Calculated properties

r2SCAN+rVV10 predicts that the reaction Sr-O + HCl → Sr-Cl + H-O of one molecule with one Sr-O bond in amorphous SrTiO3 (at one 2.59 Å bond picked as typical, with the attacked Sr bonded to 7 O, and the leaving O to 1 Ti and 3 Sr at angles of 89°, 97° and 110° to the bond, in the product) (remark: a learned potential made the glass; other bonds change too; the molecule falls apart with no barrier) has a distance between the attacked Sr and the leaving O of 3.28 Å, a separation between the Sr under attack and the incoming molecule's Cl of 2.97 Å, a distance d(Cl–H) between the molecule's Cl and the H being transferred of 2.22 Å and a distance d(O–H) between the leaving and transferred atoms of 0.98 Å.
r²SCAN predicts that an In atom (bonded to 5 O; 3.95 Å from the defect) (the higher in coupling of 2 such) at an O vacancy (charge +2; the missing O was bonded to 4 In; nearest metals In at 2.1 Å, In at 2.4 Å, In at 2.4 Å, In at 2.7 Å and In at 3.6 Å) in amorphous phase of In-Ga-Zn-O with 10:1:1 cation stoichiometry (remark: such values missed their lab check, which had only other elements; a learned potential made the glass) has a C_Q(¹¹⁵In) of 192 MHz and an EFG asymmetry parameter η of 0.72.
r²SCAN predicts that the complex formed by an interstitial H atom and C on a lattice site in diamond-cubic Ge (at the measured lattice, charge 0, C3v symmetry, local vibrational mode: the 3rd highest of 4, 2-fold degenerate) has a fractional contribution of the defect's carbon atom to the kinetic energy of the mode of 0.85, a fractional contribution of the defect's hydrogen atom to the kinetic energy of the mode of 0.06, a kinetic energy fraction of the mode localised on the largest contributor of the 3 Ge neighbours at 2.06 Å from the defect C of 0.03, a fraction of the mode's kinetic energy on a Ge atom 2.06 Å from the defect's C atom (2nd largest fraction among 3 such atoms) of 0.03 and a fraction of the mode's kinetic energy on a Ge atom 2.06 Å from the defect's C atom (3rd largest fraction among 3 such atoms) of 0.03.
HSE predicts that the complex formed by the N vacancy and Hf incorporated on the Si sublattice in beta-Si3N4 (charge 0, spin 1/2, on the N site with 3 Si at a mean 1.73 Å, about Cs symmetry, nucleus: N with 3 Si at 1.72 to 1.75 Å, 3.52 Å from the atom with the most spin, mean of 2 alike) has a p-projected spin magnetization within the atom's PAW sphere of 0.026 electrons.
HSE06 ΔSCF on r2SCAN+rVV10 geometries predicts that a surface Hf atom (bonded to 4 F and 4 O; 2.2 Å below the adsorbate-free surface's top heavy atom; one of 2 alike) beside intact adsorbed CoCp(CO)2 on fluorinated m-HfO2(-111) slab with 18.3 F atoms per nm² of surface (surface coverage 0.76 nm⁻²) (remark: its lab check passed, but had no case like this; the surface is metastable, as it has a lower form; a bond of the surface opens; less sure, as electrons probably drifted into a level that the hole pulls down; less sure for a transition metal in a compound) has a Hf 4f7/2 binding energy shift relative to the substrate peak of 0.90 eV.
LAK on r2SCAN geometries gives a Ga atom (bonded to 4 O at 1.80 to 1.88 Å) in amorphous phase of In-Ga-Zn-O with 1:4:1 cation stoichiometry (quenched sample no. 6, free of defects) (remark: such values missed their lab check; a learned potential made the glass) a quadrupole interaction constant C_Q of the ⁷¹Ga nucleus of -17.7 MHz.
r²SCAN gives an O atom (bonded to 4 In; 3.08 Å from the defect) at an O vacancy holding two H (charge 0; as two H on metals; the missing O was bonded to 1 In and 2 Zn; nearest metals Zn at 1.9 Å, In at 2.1 Å, Zn at 2.1 Å, Zn at 2.8 Å and Zn at 3.0 Å) in amorphous phase of In-Ga-Zn-O with 5:1:6 cation stoichiometry (remark: not checked against measurements; a learned potential made the glass; includes a lasting rearrangement of the glass; with the core hole its sign may differ) an O 1s binding energy shift without final-state effects, relative to the O average in the defect-free film of 0.32 eV and a ΔEB(O 1s, initial state) with respect to the same site in the defect-free cell of 0.27 eV.
r²SCAN gives the complex formed by La incorporated on the Zr sublattice and Ge incorporated on the Zr sublattice in monoclinic ZrO2 in #14 (charge state -1) a Bader charge on a single O atom at 4.3 Å from the defect centre of -1.36 e and a Bader charge on a single Zr atom at 4.6 Å from the defect centre of 2.65 e.
RPBE//rev-vdW-DF2 gives the surface reaction Rh(acac)3(ads) → Rh(acac)2(ads) + acac(ads) on Rh(111) at an initial B coverage of 23.5 nm⁻² (1.57 nm² cell, acac: acetylacetonate) (remark: the layer has a lower arrangement that the search missed; the surface itself rearranges; the search may have missed a lower arrangement of the layer; DFT didn't follow the whole path; it binds differently on the clean surface; the clean surface's value is doubtful) a coverage-induced shift of the transition-state energy from its clean-surface value, both relative to the gas phase of -0.60 eV.
r2SCAN+rVV10 gives europium-doped ZrO2, antipolar orthorhombic phase (Pbca), 12.5% of cation sites doped, 3.12% of oxygen sites vacant as compensation (fully relaxed, single Zr28Eu4O62 SQS) an average effective coordination number of Eu of 7.0, a mean bond distance of Eu to its bonded neighbours of 2.345 Å, an average effective coordination number of Zr of 6.5, a mean bond distance of Zr to its bonded neighbours of 2.141 Å, an average effective coordination number of O of 3.3 and a mean bond distance of O to its bonded neighbours of 2.156 Å.
PBEsol + non-self-consistent spin-orbit coupling on rescaled r2SCAN geometries predicts that a freestanding 0.47-nm-diameter nanowire oriented along the [100] direction of cubic OsSi in #221 (4 atoms per unit cell, composition Os2Si2, T = 300 K, transport along the wire axis) (remark: not checked against measurements; run without spin, though it may be magnetic) has a conductance in the ballistic limit of 3.33 G₀, a ballistic conductance normalised to cross-sectional area of 1.49 ×10¹⁵ S/m², an area-normalized ballistic conductance relative to bulk of 4.21 and a conductivity relative to bulk at the same constant relaxation time of 2.16.
r²SCAN predicts that an interstitial H defect in the near-interface region of a SiO2/4H-SiC(11-20) stack (d = 6.8 Å into 4H-SiC (interface 1), q = +1: 1 C + 1 Si bonded, q = -1: 4 Si bonded) (remark: one site in one model; shallow levels aren't counted; its depth differs with its charge) has a stable charge state at the VBM of 4H-SiC of 1 e and an equilibrium charge state at EF = EC in 4H-SiC of -1 e.